Calculated properties

## wurtzite AlN (space group P6₃mc), Li_Al–O_N pair, charge +1, spin 1, about Cs symmetry, nucleus: Al with 4 N at 1.87 to 1.89 Å, 1.89 Å from the atom with the most spin, mean of 2 alike, the higher in isotropic coupling's size of 2 such
DD-PBE0 on HSE06 geometries results
remark: the isotropic part lacks core polarization
²⁷Al isotropic hyperfine coupling constant: -13.3 MHz
²⁷Al dipolar hyperfine coupling b (A∥ = a_iso + 2b): 0.46 MHz

## θ-Al₂O₃, Ga_Al–N_O pair, charge 0, spin 1/2, on the Al site with 4 O at a mean 1.77 Å and the O site with 3 Al at a mean 1.79 Å, about C1 symmetry, nucleus: Al with 3 O at 1.75 to 1.79 Å and 1 N at 1.82 Å, 1.82 Å from the atom with the most spin
PBEsol on HSE06 geometries results
remark: the isotropic part lacks core polarization
²⁷Al isotropic hyperfine coupling constant: -30.1 MHz
²⁷Al dipolar hyperfine coupling b (A∥ = a_iso + 2b): -0.87 MHz